| formula | method | remark | shortest distance to an Ta atom at the transition state of the lowest-barrier hop [Å] | saddle-point height over the outermost atom of the clean surface, lowest-energy hopping path [Å] | q_Bader at the saddle point of the easiest hop [e] | absolute Hirshfeld spin moment of the adatom at the saddle point of the easiest hop [μB] |
|---|---|---|---|---|---|---|
| one Cu adatom on pristine θ-TaN(0001) with Ta termination | rev-vdW-DF2 | - | 2.52 | 2.01 | -0.35 | 0.00 |
| adsorbed Cu monomer on Ta(110) stretched biaxially by 1.5% | r2SCAN+rVV10 | - | 2.51 | 1.97 | -0.43 | 0.00 |
| Co monomer on a monolayer of Ta strained pseudomorphically to Mo(110) | r2SCAN+rVV10 | functionals disagree on its spin; the added element's arrangement is assumed | 2.45 | 1.97 | -0.35 | 1.95 |